Sc-doped rocksalt GaN with 66.7% of the cation sites substituted, stress-free, one quasi-random Sc32Ga16N48 cell; r2SCAN+rVV10; lattice constant a 4.408 Å